Simulation summary

* substrate-free HfO2 film 5 cation layers thick, cut parallel to the (101) plane of the tetragonal P42/nmc crystal, indexed on a 3.6 × 3.6 × 5.2 Å cell, in-plane lattice relaxed, with areas as cut, bare: r²SCAN+rVV10 (remark: not checked against measurements; the film left that phase as it relaxed, and what it became depends on the search) lower principal in-plane strain from the bulk's lattice (positive if tensile) -9.10 %, higher principal in-plane strain from the bulk's lattice (positive if tensile) -5.49 %, energy gained by relaxing the in-plane lattice 127.2 meV per cation
* substrate-free ZrO2 film 8 cation layers thick, cut parallel to the (100) plane of the tetragonal P42/nmc crystal, indexed on a 3.6 × 3.6 × 5.2 Å cell, in-plane lattice relaxed, with areas as cut, bare: r²SCAN+rVV10 (remark: not checked against measurements; the film left that phase as it relaxed, and what it became depends on the search) lower principal in-plane strain from the bulk's lattice (positive if tensile) -5.34 %, higher principal in-plane strain from the bulk's lattice (positive if tensile) 4.04 %, energy gained by relaxing the in-plane lattice 113.6 meV per cation